Calculated properties

Formula  Symmetry  System  Theory  Average DOS within approximately ±0.4 eV of the Fermi level [states/eV per atom]
CN4NbTa4  P3m1  point defect Mo_Nb, 1 in every 4 substituted  GGA-PBEsol  0.284